Computed values

compound	symmetry	theory	remark	result
SrB$_2$C$_2$	I4/mcm	AM05	doubtful: the gap is so narrow that the bands may be inverted	direction-averaged hole mass m$_h$ (harmonic mean) 0.497 m₀
LiRhSe$_2$	P$\bar{3}$m1	N12	-	direction-averaged hole mass m$_h$ (harmonic mean) 0.609 m₀; G$_H$ 35.40 GPa; E$_{Hill}$ 89.25 GPa; C$_{11}$ 142.0 GPa; C$_{12}$ 50.62 GPa
HfTi$_{11}$N$_{16}$	Pm	r²SCAN	-	direction-averaged hole mass m$_h$ (harmonic mean) 0.532 m₀
La$_2$ScAlO$_6$	R$\bar{3}$	GGA-PBEsol	doubtful	direction-averaged hole mass m$_h$ (harmonic mean) 1.011 m₀
Cs$_4$RbCuSb$_2$	R$\bar{3}$m	mBEEF	-	direction-averaged hole mass m$_h$ (harmonic mean) 1.138 m₀
Na2TeI6	R-3	PBEsol+D3	-	direction-averaged hole mass m$_h$ (harmonic mean) 0.855 m₀; G$_H$ 8.33 GPa; E$_{Hill}$ 21.47 GPa; C$_{11}$ 27.67 GPa; C$_{12}$ 8.73 GPa; C$_{13}$ 13.48 GPa
Al$_4$NP$_3$	R3m	BEEF-vdW	-	direction-averaged hole mass m$_h$ (harmonic mean) 0.398 m₀
Ga$_2$Al$_2$BP$_5$	Cm	r²SCAN	-	direction-averaged hole mass m$_h$ (harmonic mean) 0.290 m₀; median energy of optical excitations 5.133 eV; E$_{mix}$ (ref. Ga$_2$Al$_3$P$_5$ and Ga$_2$B$_3$P$_5$, both Cm) 59.73 meV per atom